DFT results

Pt₃Ir₄Hf₄Sc₃Sb₇ in R3m
functional: r²SCAN with the gap of HSE06, with independent particles
film's extinction coefficient k at 365 nm: 2.40
film's refractive index n at 365 nm: 4.15